With ωB97M-V/SMD//B3LYP-D4, we obtain for the second transition state in the aqueous cleavage of the Ga-N bond of Ga(OH)F(H2O)-NHGa(OH)2(H2O) (a cluster model of GaN) by HCl (3 further explicit waters, etchant at 1 mol/L, its parts already together, a path on which the metal first binds the new group; at this point: Ga-N breaks) a Wiberg index of the scissile Ga–N bond to the leaving group of 0.08, an IAO charge on the central Ga atom of 1.24 e and an intrinsic atomic orbital (IAO) charge of the departing nitrogen of -0.99 e. Calculations on transition state 2 of the aqueous-phase GaCl2(H2O)-NH2 + HCl reaction (Ga–N scission, cluster model of GaN) (3 further explicit waters, etchant at 1 mol/L, its parts already together, a path on which the metal first binds the new group; at this point: Ga-N breaks and H transfer) with ωB97M-V/SMD//B3LYP-D4 yield a Wiberg index of the scissile Ga–N bond to the leaving group of 0.15. Calculations on the hydrolysis TS of the Ga-N bond in the GaN cluster model Ga(OH)F(H2O)-NHGa(OH)2(H2O), solvated in water (3 further explicit waters, in pure water, hydrolysis; at this point: Ga-N breaks) with ωB97M-V/SMD//B3LYP-D4 yield a Wiberg index of the scissile Ga–N bond to the leaving group of 0.10, an IAO charge on the central Ga atom of 1.37 e and an intrinsic atomic orbital (IAO) charge of the departing nitrogen of -0.98 e.